DFT results

[PET-OMat-S (machine-learned potential)] molybdenum diphosphide in C2/m, +3% (001) biaxial strain: strain energy = 20.60 meV/atom, half-trace of the in-plane stress tensor (compression negative) = 7.165 GPa
[MACE-MPA-0 (machine-learned potential)] Ga5P3As2 in C2: cell volume per atom = 21.9 Å^3/atom
[r²SCAN] Rb3SbF6 in R3: calculated band-gap energy = 5.06 eV
[r²SCAN] RhRbSe2 in R-3m: reciprocal of the direction-averaged inverse hole effective mass = 1.122 mₑ
[rSCAN] Ba2AlAsO6 in Fm-3m: calculated direct band gap = 1.145 eV
[r2SCAN+SOC] Sn2BaTl2Te4 in C2/m (remark: doubtful): electron effective mass = 0.25 mₑ
[HSE06] MoW2Nb in F-43m: min. optical phonon freq. at Γ (imag. as negative) = 187.7 cm-1
[PBEsol+SOC] Rb2PoCl6 in Fm-3m: bulk elastic modulus = 12 GPa
[HSE06] 2H-carborundum: calculated band-gap energy = 3.19 eV; vs measured: band gap 3.2 eV (2H)
[PBEsol] RbCdYBr5Cl in P1, +2% uniaxial strain along [001], other dimensions held: ε(0) = 7.4
[r²SCAN] RbLaF4 in P4/mmm (remark: without LO-TO splitting): highest Γ-point phonon frequency = 371 cm-1
[PBEsol] Zn3MgHg2S6 in Cm, +2.25% [001]/[010] shear strain: strain energy = 0.729 meV/atom, stress in shear = 0.478 GPa